DFT results

K3Pd2H3 (R-3m) was studied in r²SCAN, where its magnetic moment per atom equals 0.00 μ_B/atom. BaCd2 (Imma) was studied in PBEsol, where its ω_log equals 6.0 meV, its London penetration depth λ_L in the clean limit equals 82 nm, its superconducting coherence length in the clean limit equals 4062 nm, its λ⟨ω²⟩ equals 24 meV² and its pair-breaking current density in the absence of defects equals 0 MA/cm². Within r²SCAN, BaPbTi2O6 (I4mm) is found to have a calculated VBM–CBM gap of 2.35 eV. Within r²SCAN+rVV10, strontium zinc oxysulfide (P6_3mc) is found to have a formation energy of -2.08 eV per atom. Sb3O3(BO3) (R3) was studied in r²SCAN+rVV10, where its volume equals 16.4 Å^3/atom. Within r²SCAN+rVV10, SrCd2As2 (P-3m1) is found to have an electron density-of-states effective mass of 0.09 m₀, a minimum directional electron effective mass of 0.07 m₀, a m*_e along the heaviest axis of 0.20 m₀, an energy separation to the next conduction band at the CBM of 0.26 eV, a density of states effective mass of holes m_dh of 0.69 m₀ and a m_h* along the lightest direction of 0.30 m₀. Within r²SCAN, A15 Mo3Pt is found to have a 1/α at 30.4 nm (TDDFT) of 5.9 nm, a 1/α at 58.4 nm (TDDFT) of 4.8 nm, a 30.4 nm reflectivity calculated with time-dependent DFT of 3.93 % and a 58.4 nm reflectivity calculated with time-dependent DFT of 32.4 %. Within r²SCAN+D3, 2H-LiNbS2 is found to have a density of 4.40 g/cm³ and an energy relative to the most stable decomposition products of -71 meV atom⁻¹.